First-principles data

Q: What does r2SCAN meta-GGA give for V$_{4}$WFe in P4/mmm?
A: The magnetization M is 0.0 Bohr magnetons per atom.

Q: What does r2SCAN meta-GGA give for Ti2NbMo in F-43m?
A: The magnetization M is 0.6 Bohr magnetons per atom.

Q: What does r2SCAN meta-GGA give for FeRhIr in I4mm?
A: The magnetization M is 0.0 Bohr magnetons per atom.

Task: estimate the r2SCAN meta-GGA result for ZrNi$_{5}$ in P6/mmm.
Answer: magnetization M 0.3 Bohr magnetons per atom

Q: What does r2SCAN meta-GGA give for ScNi$_{6}$Ga$_{6}$ in Immm?
A: The magnetization M is 0.1 Bohr magnetons per atom.

Q: What does r2SCAN meta-GGA give for Ti$_{3}$Fe$_{2}$Ga$_{3}$ in P$\bar{6}$2m?
A: The magnetization M is 0.2 Bohr magnetons per atom.

Q: What does r²SCAN+U give for CdInNpBr6 in P-31c?
A: The magnetization M is 0.4 Bohr magnetons per atom.

Q: What does r²SCAN+rVV10 give for C14H20MnN2O10 in P-1?
A: The magnetization M is 0.1 Bohr magnetons per atom.

Task: estimate the r2SCAN meta-GGA result for ZrV$_{3}$Rh$_{6}$ in P2$_{1}$/m.
Answer: magnetization M 0.2 Bohr magnetons per atom

Q: What does r²SCAN+U give for ZnAl$_{2}$VO$_{6}$ in C2/c?
A: The magnetization M is 0.1 Bohr magnetons per atom.

Q: What does r2SCAN meta-GGA give for Ag2TaV2Se6 in C2/m?
A: The magnetization M is 0.0 Bohr magnetons per atom.

Task: estimate the r2SCAN meta-GGA result for Sr$_{2}$Ca$_{6}$PtAg in Fm$\bar{3}$m.
Answer: magnetization M 0.0 Bohr magnetons per atom